First-principles data

When solid Al(iPr-amd)3 (molecular crystal, space group R3, 1 formula unit per primitive cell, hypothetical packing copied from the In analogue, an ordered model of a disordered crystal) is calculated with PBE0-D4//rev-vdW-DF2 (remark: the same calculation in rev-vdW-DF2 missed its lab check on differences between like compounds), the static sublimation energy (no vibrations) is 113.7 kJ/mol, the sublimation enthalpy at 298 K is 110.3 kJ/mol and the D4 dispersion part of the static sublimation energy is 143.2 kJ/mol.